DFT results

[revPBE+D3(BJ)] (11-20)-oriented rhombohedral Si2CGe surface (R3m), 10.0 Å thick film (remark: doubtful: it includes the strain energy of another functional's geometry): surface energy = 0.8 J/m2
[PBEsol] (001)-oriented tetragonal TaSi2 surface (I4/mmm), 8.2 Å thick film (remark: doubtful: it includes the strain energy of another functional's geometry): surface energy = 2.1 J/m2
[PBEsol] (110)-oriented chalcopyrite CuInS2 surface, 3.9 Å thick film (remark: doubtful: it includes the strain energy of another functional's geometry): surface energy = 0.4 J/m2
[PET-MAD-S 1.6 (machine-learned potential)] Pb5S3Se2 (Imm2), (100) surface, 6.4 Å film: surface energy = 0.5 J/m2
[PBEsol] (110)-oriented L10 PdAu surface, 10.0 Å thick film: surface energy = 1.6 J/m2
[PBE] RuTiO4 (Cmmm), (010) surface, 6.7 Å film: surface energy = 0.5 J/m2
[vdW-DF-cx] Ga3AsP2 (Cmc21), (100) surface, 17.5 Å film (remark: doubtful: it includes the strain energy of another functional's geometry): surface energy = 0.9 J/m2
[PBEsol+D3(BJ)] (11-20)-oriented rhombohedral CdInAlO4 surface (R3m), 6.7 Å thick film (remark: doubtful: it includes the strain energy of another functional's geometry): surface energy = 1.4 J/m2
[rev-vdW-DF2] sphalerite (ZnS), (110) surface plane, 3.8 Å thick film (remark: doubtful: it includes the strain energy of another functional's geometry): surface energy = 0.5 J/m2
[PET-MAD-S 1.6 (machine-learned potential)] (001)-oriented orthorhombic TiO2 surface (Pnma), 4.5 Å thick film: surface energy = 0.8 J/m2; vs expt.: TiO2 (rutile, P42/mnm): mean surface energy 2.2 J/m² (calorimetry)
[PBEsol] (110)-oriented orthorhombic Ba2PtH6 surface (Cmce), 10.9 Å thick film: surface energy = 0.6 J/m2
[rev-vdW-DF2] (001)-oriented orthorhombic TaNb2CN2 surface (Immm), 9.5 Å thick film (remark: doubtful: it includes the strain energy of another functional's geometry): surface energy = 2.1 J/m2
[PET-OMAD-S (machine-learned potential)] (111)-oriented cubic PdAl2 surface (Fm-3m), 17.2 Å thick film: surface energy = 1.1 J/m2
[LDA] (010)-oriented orthorhombic ordered TiSn0.5Ge0.5O4 surface (Immm), 9.8 Å thick film (remark: doubtful: it includes the strain energy of another functional's geometry): surface energy = 1.3 J/m2
[PBEsol] (11-20)-oriented trigonal HfNb2 surface (P-3m1), 9.4 Å thick film: surface energy = 2.0 J/m2
[PET-OMat-S (machine-learned potential)] (010)-oriented orthorhombic ordered NbAs0.5P0.5 surface (Imm2), 8.5 Å thick film: surface energy = 2.4 J/m2
[PBE] Zn4SSeTe2 (Cm), (010) surface, 6.3 Å film: surface energy = 0.3 J/m2
[PET-OMat-S (machine-learned potential)] (11-20)-oriented wurtzite MgSe surface, 10.5 Å thick film: surface energy = 0.4 J/m2
[PBEsol] (001)-oriented orthorhombic MoGe2 surface (Pnma), 8.5 Å thick film: surface energy = 2.4 J/m2
[r²SCAN] WGe2 (I4/mmm), (100) surface, 5.0 Å film: surface energy = 1.8 J/m2
[PBE] trigonal Te (P3121), (10-11) surface, 16.0 Å film (remark: doubtful: it includes the strain energy of another functional's geometry): surface energy = 0.3 J/m2
[LDA] (001)-oriented orthorhombic TiSe surface (Pnma), 6.3 Å thick film (remark: doubtful: it includes the strain energy of another functional's geometry): surface energy = 1.1 J/m2
[PET-OMat-S (machine-learned potential)] (100)-oriented tetragonal Hf3Ge2 surface (P4/mbm), 14.2 Å thick film: surface energy = 2.1 J/m2
[PET-OMAD-S (machine-learned potential)] (110)-oriented C11b Ti2Pd surface, 8.8 Å thick film: surface energy = 1.9 J/m2
[r²SCAN] (100)-oriented tetragonal Cu2TlSe2 surface (I4/mmm), 3.8 Å thick film: surface energy = 0.3 J/m2
[LDA] (001)-oriented rock salt SnTe surface, 12.6 Å thick film (remark: doubtful: it includes the strain energy of another functional's geometry): surface energy = 0.3 J/m2
[PBEsol] (001)-oriented monoclinic PdPtTe2 surface (C2/m), 6.8 Å thick film (remark: doubtful: it includes the strain energy of another functional's geometry): surface energy = 0.8 J/m2
[MACE-MPA-0 (machine-learned potential)] AlNbO4 (Pbcn), (010) surface, 16.9 Å film: surface energy = 0.9 J/m2
[PBEsol] (010)-oriented orthorhombic ZrGeO4 surface (Cmmm), 16.9 Å thick film (remark: doubtful: it includes the strain energy of another functional's geometry): surface energy = 1.2 J/m2
[SevenNet-l3i5 (machine-learned potential)] Li5Bi (R32), (10-10) surface, 9.1 Å film: surface energy = 0.4 J/m2
[PBE] NaNbO3 (R3c), (11-20) surface, 5.4 Å film (remark: doubtful: it includes the strain energy of another functional's geometry): surface energy = 0.8 J/m2
[WC] InGaSb2 (P3m1), (11-20) surface, 8.9 Å film (remark: doubtful: it includes the strain energy of another functional's geometry): surface energy = 0.4 J/m2